DFT results

Calculations on SrBaLiKH$_{6}$ in F$\bar{4}$3m, cubic with HSE06 yield a theoretical band gap of 3.18 eV.

With DD-r2SCANH with spin-orbit coupling, we obtain for scheelite-type BaMoO4 in I41/a a theoretical band gap of 7.05 eV. Experiment gives it an optical gap of 4.5 eV (scheelite, powder, ball-milled 5 h at 500 rpm, crystallite size 24 nm, UV-Vis absorption).